Simulation summary

Within LDA, a thin film exposing the (0001) face of LaBr₃ (thickness ~11 Å, I replacing the outermost Br atoms) is found to have an electron affinity of 3.8 eV.

Within r2SCAN, a thin film exposing the (0001) face of Bi₂Mg₃ (thickness ~14 Å, Sb replacing the outermost Bi atoms) is found to have an electron affinity of 4.8 eV.

the SnAg₂Se₃(010) surface in Fdd2, #43 (19.2 Å thick) was studied in PBEsol, where its electron affinity equals 5.1 eV.

the AlCuSeTe(010) surface in Cc, #9 (8.2 Å thick) was studied in HSE06, where its electron affinity equals 3.5 eV.